Calculations on NbHf3O8 in P-4m2 (-1.5% biaxial strain in the (001) plane) with r2SCAN (remark: doubtful) yield a strain energy of 10.23 meV atom⁻¹.
With PBEsol, we obtain for Sn2CoNiSr in P4/nmm an average DOS within approximately ±0.2 eV of the Fermi level of 0.867 states/eV per atom.
Calculations on Fe5Sc in P6/mmm with PBEsol yield a volume of 13 Å³ per atom.
With MS-B86bl, we obtain for Ge2Cd2SeTe3 in P3m1 an average DOS within approximately ±0.2 eV of the Fermi level of 0.223 states/eV per atom.
Calculations on Fe2Sb3 in R-3c with rVV10 (remark: doubtful) yield a second-order elastic constant C44 of 82.65 GPa, a local orbital moment on the most magnetic species of 0.048 μB, a Poisson's ratio (Voigt–Reuss–Hill average) of 0.300, a polycrystalline longitudinal elastic wave velocity vl of 4.351 km/s, a transverse acoustic velocity vT in polycrystalline form of 2.325 km/s and a ΘD (elastic) of 283.7 K.
With TASK, we obtain for Cr3Ge in Fm-3m (+0.5% biaxial strain in the (111) plane) an average DOS within approximately ±0.2 eV of the Fermi level of 0.729 states/eV per atom, an avg. Fermi velocity vF of 2.973 10⁵ m/s, a spin polarisation of the electronic states near the Fermi level of 19.39 % and a largest local spin magnetic moment μ_spin of 3.271 μB.
Calculations on La3MgO in Pm-3m (-2% uniaxial strain along [001]) with r2SCAN yield a density ρ of 5.699 g/cc, a mean NN distance of 2.753 Å, a d_min(Mg–first shell) of 3.596 Å, a maximum distance from Mg to its first-shell neighbors of 3.642 Å and a mean lateral strain ε_lat of 0.532 %.
With PBEsol, we obtain for diiron silicide in P4/mmm (spins ferromagnetic) an average DOS within approximately ±0.4 eV of the Fermi level of 0.731 states/eV per atom, a spin polarisation of the electronic states near the Fermi level of 27.39 % and a largest local spin magnetic moment μ_spin of 2.601 μB.